SiH3SiHSiH3 on Co/Si-terminated CoSi(100) with preadsorbed acac (2.6 nm⁻²), 1.56 nm² cell, acac: acetylacetonate by rev-vdW-DF2 → shortest interfacial Si–Co bond, adsorbate Si to surface Co 2.28 angstrom, shortest interfacial H–Co bond, adsorbate H to surface Co 1.53 angstrom, minimum Si-Si bond length between adsorbate and surface 2.68 angstrom, length of the longest Si-H bond within the adsorbed species 1.74 angstrom, longest silicon-silicon bond length in the adsorbate 2.41 angstrom